Simulation summary

La4Pd2Zn2BC [I4/mmm, no. 139], under uniaxial strain of +2.4% in the [100] direction, other dimensions fixed | PET-MAD-S 1.6 (machine-learned potential) | lowest Γ-point phonon frequency excluding acoustic modes (imaginary reported as negative): 31.08 1/cm
Ca6AgAuAl4 [I4/mmm, no. 139], keeping the Ca6AgAuIn4 lattice | DFT (r2SCAN) | lowest Γ-point phonon frequency excluding acoustic modes (imaginary reported as negative): -43.16 1/cm
A15 Cr3Pt [Pm-3n], at 3 GPa | DFT (PBEsol) | lowest Γ-point phonon frequency excluding acoustic modes (imaginary reported as negative): 88.23 1/cm
MgYCuP2 [P3m1, no. 156] | DFT (r2SCAN) | lowest Γ-point phonon frequency excluding acoustic modes (imaginary reported as negative): 93.31 1/cm | orientation-averaged phonon thermal conductivity at 300 K: 2.528 W/mK | lattice thermal conductivity κ_⊥ (normal to c) at 300 K: 3.044 W/mK | c-axis component of the lattice thermal conductivity tensor at 300 K: 1.497 W/mK | average lattice thermal conductivity of the isotopically pure crystal at 300 K: 2.549 W/mK